First-principles data

Ti4Mn3Pd in P4/mmm, tetragonal, -0.8% [110] uniaxial strain by DFT-r2SCAN (remark: doubtful: the cell may not be fully relaxed) → shortest distance from Mn to its first shell of neighbours 2.583 Å, longest distance from Mn to its first shell of neighbours 2.680 Å
Li7Mn5O12 in P2/m, monoclinic by DFT-PBEsol → shortest distance from Mn to its first shell of neighbours 1.879 Å, longest distance from Mn to its first shell of neighbours 1.968 Å
Mn2Fe3Co2Pt in C2/m, monoclinic by DFT-PBEsol → shortest distance from Mn to its first shell of neighbours 2.492 Å, longest distance from Mn to its first shell of neighbours 2.497 Å
C5Cl3MnO5Sn in P21/c, monoclinic by r²SCAN+rVV10 → shortest distance from Mn to its first shell of neighbours 1.819 Å, longest distance from Mn to its first shell of neighbours 1.855 Å